* a free-standing (011) film of 8 cation layers cut from polar orthorhombic (Pca21) ZrO2, polar axis c, with 2 H2O taken up on each face and 1 × (H⁺ taken off on the positive face and H⁺ added on the negative face) per 38 Å² cell: one-shot HSE06 on r2SCAN+rVV10 orbitals and geometries (remark: not checked against measurements; the bare film is only metastable) energy change per cell on H2O uptake, relative to the bare film (negative if favourable) -6.189 eV
* free-standing (101) slab of tetragonal (P42/nmc) HfO2 with 5 cation layers, planes indexed using lattice constants 3.6, 3.6, 5.2 Å, surface oxygen replaced by NH, 4 on each face of the 45 Å² cell: r2SCAN+rVV10 (remark: not checked against measurements; the bare film is only metastable; it may have no barrier to the lower form; only metastable) formation energy per NH replacing one O of the pristine slab, using NH3 and producing H2O (negative if favorable) 1.108 eV
* free-standing (112) slab of tetragonal (P42/nmc) Hf0.5Zr0.5O2 with 8 cation layers, orientation given in the axes of a 3.6 × 3.6 × 5.2 Å cell, Hf planes alternating with Zr planes, 5 H2O per surface, in-plane cell area 37 Å²: r2SCAN on r2SCAN+rVV10 geometries (remark: the same calculation in r2SCAN+rVV10 missed its lab check; it may have no barrier to the lower form; rough, as the bare film leaves this phase; only metastable) total-energy change on adsorption per H2O added to the pristine slab (negative if stabilizing) -1.075 eV